Calculated properties

| Formula | Space group | Theory | Remark | Mixing energy relative to YAgSeTe and YAgSTe in the R-3m structure [meV atom⁻¹] |
|---|---|---|---|---|
| Y2Ag2SeSTe2 | Cm | optB88-vdW | doubtful: it includes the strain energy of another functional's geometry | 9.214 |